Q: What does r2SCAN meta-GGA give for CrPdPt6 (space group P4/mmm)?
A: The incompressibility is 243 GPa.